## NiMnTeO₆ (space group P312)
DFT (PBE) results
net magnetic moment μ: 0.00 μB per atom

## K₂Os₂O₉ (space group R3̄)
r2SCAN meta-GGA results
E_form: -1.24 eV per atom